{"formula": "transition state for the abstraction channel leading to Ta(CH₃)₃Cl + CH₃Cl in the gas-phase reaction of Ta(CH₃)₃Cl₂ with CH₃", "case": "reaction path with 2S+1 = 2", "xc": "ωB97X-D3(BJ)", "magnitude of the imaginary vibrational frequency [1/cm]": 656, "bond length d_Ta–C of the additional bond between the two reacting species [Å]": 3.89, "Ta–C Mayer BO (additional inter-reactant bond)": 0.17, "q_Hirshfeld (first reactant fragment) [e]": -0.07, "total spin population on the atoms of the first reactant": 0.57}